Formula & Symmetry & Functional & Electronic DOS in a window of about ±0.2 eV centered on the Fermi energy [states/eV per atom] \\
\hline
rhombohedral Zn2AuPtGe2 & No. 160 & GGA-PBEsol & 0.348 \\